First-principles data

optB88-vdW//rev-vdW-DF2 run on C2H5* on Al-terminated γ-TiAl(110), periodic surface cell of 1.37 square nanometres (remark: not checked against measurements; the surface itself rearranges) finished: average formation energy per adsorbate at a coverage of 6.6 nm⁻², relative to gas-phase CH4 and H2 = 1.20 eV
RPBE//rev-vdW-DF2 run on adlayer of atomic Ni on Ni-terminated δ-Ni2Si(100) (axes b < a < c), periodic surface cell of 1.05 square nanometres (remark: not checked against measurements; lies above a mixture of thinner and denser layers in rev-vdW-DF2) finished: mean energy of formation per adsorbate from Ni(s) at 7.6 per nm² = 0.17 eV, mean energy of formation per adsorbate from Ni(s) at 11.5 per nm² = 0.23 eV, mean energy of formation per adsorbate from Ni(s) at 13.4 per nm² = 0.22 eV, mean energy of formation per adsorbate from Ni(s) at 17.2 per nm² = 0.18 eV
rev-vdW-DF2 run on tetragonal MoSi2(112) slab with Si termination and a (CH3)3CN adsorbate layer, periodic surface cell of 1.65 square nanometres (remark: not checked against measurements; the surface itself rearranges) finished: mean formation energy per adsorbate at 4.2 per nm², referenced to CH4(g), NH3(g) and H2(g) = 2.69 eV
optB88-vdW//rev-vdW-DF2 run on atomic Ti adlayer on Si-terminated C49-TiSi2(021) (a < c < b), periodic surface cell of 1.36 square nanometres (remark: not checked against measurements) finished: mean energy of formation per adsorbate from Ti(s) at 0.7 per nm² = -0.43 eV, mean energy of formation per adsorbate from Ti(s) at 3.7 per nm² = -0.24 eV, mean energy of formation per adsorbate from Ti(s) at 18.4 per nm² = -0.05 eV
r2SCAN+rVV10//rev-vdW-DF2 run on C5H5 adsorbed on the Co/Si-terminated CoSi(100) surface, periodic surface cell of 1.56 square nanometres (remark: not checked against measurements; lies above a mixture of thinner and denser layers in rev-vdW-DF2; the slab's lower magnetic state isn't used) finished: average formation energy per adsorbate at a coverage of 3.2 nm⁻², relative to gas-phase CH4 and H2 = 5.83 eV
r2SCAN+rVV10//rev-vdW-DF2 run on cobalt (0001) surface with adsorbed OH, periodic surface cell of 0.85 square nanometres (remark: not checked against measurements) finished: average formation energy per adsorbate at a coverage of 1.2 nm⁻², relative to gas-phase H2O and H2 = -0.87 eV, average formation energy per adsorbate at a coverage of 4.7 nm⁻², relative to gas-phase H2O and H2 = -0.71 eV, average formation energy per adsorbate at a coverage of 7.1 nm⁻², relative to gas-phase H2O and H2 = -0.64 eV, average formation energy per adsorbate at a coverage of 9.4 nm⁻², relative to gas-phase H2O and H2 = -0.60 eV
optB88-vdW//rev-vdW-DF2 run on molybdenum (321) surface with adsorbed CN, periodic surface cell of 1.11 square nanometres finished: mean formation energy per adsorbate at 9.9 per nm², referenced to CH4(g), NH3(g) and H2(g) = 1.05 eV, mean formation energy per adsorbate at 10.8 per nm², referenced to CH4(g), NH3(g) and H2(g) = 1.19 eV
RPBE//rev-vdW-DF2 run on SiH3-covered Ru/Si-terminated RuSi(110) in the CsCl structure, periodic surface cell of 0.97 square nanometres (remark: not checked against measurements; the surface itself rearranges; a forced packing, past saturation) finished: average formation energy per adsorbate at a coverage of 9.3 nm⁻², relative to gas-phase SiH4 and H2 = 0.48 eV
optB88-vdW//rev-vdW-DF2 run on adlayer of acac on Si-terminated PtSi(011) (axes b < a < c), 1.58 nm² cell, acac: acetylacetonate (remark: not checked against measurements) finished: mean formation energy per adsorbate at 0.6 per nm², referenced to CH4(g), H2O(g) and H2(g) = 3.16 eV, mean formation energy per adsorbate at 1.3 per nm², referenced to CH4(g), H2O(g) and H2(g) = 3.17 eV, mean formation energy per adsorbate at 1.9 per nm², referenced to CH4(g), H2O(g) and H2(g) = 3.17 eV, mean formation energy per adsorbate at 3.8 per nm², referenced to CH4(g), H2O(g) and H2(g) = 3.57 eV, mean formation energy per adsorbate at 4.4 per nm², referenced to CH4(g), H2O(g) and H2(g) = 3.80 eV
rev-vdW-DF2 run on an adlayer of atomic C on Si/Ti-terminated Ti5Si3(0001), 1.44 nm² cell (remark: not checked against measurements; the surface itself rearranges; the program warned about an electronic state) finished: average formation energy per adsorbate at a coverage of 4.2 nm⁻², relative to gas-phase CH4 and H2 = 0.04 eV, average formation energy per adsorbate at a coverage of 8.3 nm⁻², relative to gas-phase CH4 and H2 = 0.86 eV
r2SCAN+rVV10//rev-vdW-DF2 run on ruthenium (0001) surface with adsorbed NH, periodic surface cell of 1.02 square nanometres finished: average formation energy per adsorbate at a coverage of 13.8 nm⁻², relative to gas-phase NH3 and H2 = -0.13 eV, average formation energy per adsorbate at a coverage of 15.7 nm⁻², relative to gas-phase NH3 and H2 = 0.08 eV
RPBE//rev-vdW-DF2 run on EtCp/Rh(211), periodic surface cell of 1.07 square nanometres (remark: not checked against measurements) finished: average formation energy per adsorbate at a coverage of 0.9 nm⁻², relative to gas-phase CH4 and H2 = 6.85 eV, average formation energy per adsorbate at a coverage of 1.9 nm⁻², relative to gas-phase CH4 and H2 = 6.98 eV, average formation energy per adsorbate at a coverage of 2.8 nm⁻², relative to gas-phase CH4 and H2 = 7.59 eV, average formation energy per adsorbate at a coverage of 3.7 nm⁻², relative to gas-phase CH4 and H2 = 8.23 eV
rev-vdW-DF2 run on (110) facet of RhAl, Al/Rh-terminated, with adsorbed OH, periodic surface cell of 1.01 square nanometres (remark: not checked against measurements; the surface itself rearranges) finished: average formation energy per adsorbate at a coverage of 9.9 nm⁻², relative to gas-phase H2O and H2 = -0.72 eV, average formation energy per adsorbate at a coverage of 11.9 nm⁻², relative to gas-phase H2O and H2 = -0.72 eV, average formation energy per adsorbate at a coverage of 13.8 nm⁻², relative to gas-phase H2O and H2 = -0.69 eV
RPBE//rev-vdW-DF2 run on (110) facet of IrAl, Al/Ir-terminated, with adsorbed N(CH3)2, periodic surface cell of 1.02 square nanometres (remark: not checked against measurements) finished: mean formation energy per adsorbate at 1.0 per nm², referenced to CH4(g), NH3(g) and H2(g) = 2.59 eV, mean formation energy per adsorbate at 2.0 per nm², referenced to CH4(g), NH3(g) and H2(g) = 2.57 eV, mean formation energy per adsorbate at 2.9 per nm², referenced to CH4(g), NH3(g) and H2(g) = 2.64 eV, mean formation energy per adsorbate at 3.9 per nm², referenced to CH4(g), NH3(g) and H2(g) = 2.66 eV, mean formation energy per adsorbate at 4.9 per nm², referenced to CH4(g), NH3(g) and H2(g) = 3.12 eV, mean formation energy per adsorbate at 5.9 per nm², referenced to CH4(g), NH3(g) and H2(g) = 3.57 eV
rev-vdW-DF2 run on tungsten (110) surface with adsorbed N(CH3)2, periodic surface cell of 1.14 square nanometres finished: mean formation energy per adsorbate at 0.9 per nm², referenced to CH4(g), NH3(g) and H2(g) = 0.48 eV, mean formation energy per adsorbate at 1.8 per nm², referenced to CH4(g), NH3(g) and H2(g) = 0.48 eV, mean formation energy per adsorbate at 2.6 per nm², referenced to CH4(g), NH3(g) and H2(g) = 0.52 eV, mean formation energy per adsorbate at 3.5 per nm², referenced to CH4(g), NH3(g) and H2(g) = 0.51 eV, mean formation energy per adsorbate at 5.3 per nm², referenced to CH4(g), NH3(g) and H2(g) = 0.87 eV
r2SCAN+rVV10//rev-vdW-DF2 run on adsorbed acac layer on Ni/Si-terminated NiSi(111), 1.16 nm² cell, acac: acetylacetonate (remark: not checked against measurements) finished: mean formation energy per adsorbate at 1.7 per nm², referenced to CH4(g), H2O(g) and H2(g) = 3.69 eV, mean formation energy per adsorbate at 2.6 per nm², referenced to CH4(g), H2O(g) and H2(g) = 3.66 eV, mean formation energy per adsorbate at 4.3 per nm², referenced to CH4(g), H2O(g) and H2(g) = 4.86 eV
optB88-vdW//rev-vdW-DF2 run on C2H5 adlayer on Al-terminated RuAl(100), periodic surface cell of 1.07 square nanometres (remark: not checked against measurements; a forced packing, past saturation) finished: average formation energy per adsorbate at a coverage of 10.2 nm⁻², relative to gas-phase CH4 and H2 = 1.84 eV, average formation energy per adsorbate at a coverage of 11.2 nm⁻², relative to gas-phase CH4 and H2 = 2.23 eV
RPBE//rev-vdW-DF2 run on an adlayer of atomic Al on Al-terminated Al3Ti(110), 1.4 nm² cell (remark: not checked against measurements; lies above a mixture of thinner and denser layers in rev-vdW-DF2) finished: mean energy of formation per adsorbate from Al(s) at 8.6 per nm² = 0.02 eV, mean energy of formation per adsorbate from Al(s) at 10.7 per nm² = 0.01 eV, mean energy of formation per adsorbate from Al(s) at 12.9 per nm² = 0.04 eV, mean energy of formation per adsorbate from Al(s) at 15.0 per nm² = 0.02 eV
rev-vdW-DF2 run on an adlayer of NH2 on N/Ti-terminated TiN(100), 1.07 nm² cell (remark: not checked against measurements; the surface itself rearranges; at best metastable in rev-vdW-DF2; a forced packing, past saturation) finished: average formation energy per adsorbate at a coverage of 13.0 nm⁻², relative to gas-phase NH3 and H2 = 0.15 eV
rev-vdW-DF2 run on (110) facet of CoSi2, Co/Si-terminated, with adsorbed CHC, periodic surface cell of 1.21 square nanometres (remark: not checked against measurements; lies above a mixture of thinner and denser layers in rev-vdW-DF2) finished: average formation energy per adsorbate at a coverage of 7.4 nm⁻², relative to gas-phase CH4 and H2 = 3.56 eV, average formation energy per adsorbate at a coverage of 8.2 nm⁻², relative to gas-phase CH4 and H2 = 3.67 eV
optB88-vdW//rev-vdW-DF2 run on an adlayer of CHC on Si-terminated NiSi2(111), 1.15 nm² cell (remark: not checked against measurements; the surface itself rearranges; at best metastable in rev-vdW-DF2; lies above a mixture of thinner and denser layers in rev-vdW-DF2) finished: average formation energy per adsorbate at a coverage of 11.3 nm⁻², relative to gas-phase CH4 and H2 = 3.76 eV
rev-vdW-DF2 run on adlayer of MoCp on Si-terminated Mo3Si(110), periodic surface cell of 2.03 square nanometres (remark: not checked against measurements; a forced packing, past saturation) finished: mean formation energy per adsorbate at 4.4 per nm², against Mo(s), CH4(g) and H2(g) = 5.30 eV, mean formation energy per adsorbate at 5.9 per nm², against Mo(s), CH4(g) and H2(g) = 6.00 eV
RPBE//rev-vdW-DF2 run on an adlayer of atomic N on Pt(111), 1.29 nm² cell finished: E_form per adsorbate (mean, 0.8 nm⁻², N2(g) reference) = 0.64 eV, E_form per adsorbate (mean, 2.3 nm⁻², N2(g) reference) = 0.66 eV, E_form per adsorbate (mean, 4.7 nm⁻², N2(g) reference) = 0.87 eV, E_form per adsorbate (mean, 5.4 nm⁻², N2(g) reference) = 0.92 eV, E_form per adsorbate (mean, 7.0 nm⁻², N2(g) reference) = 1.13 eV, E_form per adsorbate (mean, 9.3 nm⁻², N2(g) reference) = 1.43 eV
rev-vdW-DF2 run on an adlayer of atomic F on Ir(111), 1.03 nm² cell finished: E_form per adsorbate (mean, 13.6 nm⁻², F2(g) reference) = -2.41 eV, E_form per adsorbate (mean, 15.5 nm⁻², F2(g) reference) = -2.41 eV, E_form per adsorbate (mean, 17.4 nm⁻², F2(g) reference) = -2.04 eV